Calculated properties

LiScBiNbO6 (No. 6); PBE (remark: doubtful: it includes the strain energy of another functional's geometry); energy of mixing from LiBi2NbO6 and LiSc2NbO6 in the Pm structure: -28.54 meV/atom